Computed values

1. monoclinic HfO2 (space group P21/c), N on O's site next to Y on Hf's site, charge +3, spin 1/2, on the O site with 3 Hf at a mean 2.08 Å, about C1 symmetry, nucleus: Hf with 7 O at 2.02 to 2.26 Å and 1 N at 2.58 Å, 2.58 Å from the atom with the most spin: DD-PBE0 on HSE06 geometries (remark: the isotropic part lacks core polarization) ¹⁷⁷Hf Fermi contact hyperfine interaction 16.5 MHz, ¹⁷⁷Hf dipolar HFC A_dip (A∥ = A_iso + 2A_dip) 1.12 MHz
2. HfZrO4 (space group Pc), Y on Zr's site, polar orthorhombic phase, Hf and Zr in alternate (001) planes, charge 0, spin 1/2, about C1 symmetry, nucleus: Hf with 7 O at 2.03 to 2.28 Å, 4.53 Å from the atom with the most spin: HSE06 (remark: a lower, rearranged state exists; the isotropic part lacks core polarization) ¹⁷⁷Hf Fermi contact hyperfine interaction 1.64 MHz, ¹⁷⁷Hf dipolar HFC A_dip (A∥ = A_iso + 2A_dip) 1.99 MHz